DFT results

Formula	Symmetry	Case	Method	ΔE_ads(H2O) at the HSE06-D4 level [eV]
orthorhombic CdCoS2	No. 33	(100) facet, slab: large	the study of adsorption in HSE06+D4 (starting from r2SCAN+rVV10's structures)	-0.78